Computed values

Calculations on rhombohedral SiBr₃ (R3̄) (at 1 GPa) with rVV10 yield a lowest optical phonon at the zone centre (negative if imaginary) of 35.01 cm⁻¹.
With r2SCAN, we obtain for HfNbRuZn (I4/mmm) (+2.25% shear strain between [001] and [110]) a lowest optical phonon at the zone centre (negative if imaginary) of 97.30 cm⁻¹.